At the r²SCAN level, AsAuMnO (P4/nmm, No. 129) shows a mean atoms-in-molecules (AIM) charge on Mn of 1.48 e, a mean atoms-in-molecules (AIM) charge on Au of -0.16 e, a mean atoms-in-molecules (AIM) charge on As of 0.00 e and a mean atoms-in-molecules (AIM) charge on O of -1.31 e.